First-principles data

tetragonal ordered Hf0.5Ti0.5Al (space group P4/mmm) by HISS → calculated band gap 0.00 eV
cubic Pt4InGa3Ge4 (space group P-43m) by DFT (r2SCAN) → lowest zone-centre optic mode frequency (negative when imaginary) 68.06 cm^-1
monoclinic AlGa2NO7 (space group Cm) by r2SCAN+D3(BJ) → harmonic mean of the directional hole effective masses 2.688 m₀
PdZr2 (space group I4/mcm) by BLYP → formation enthalpy -0.48 eV per atom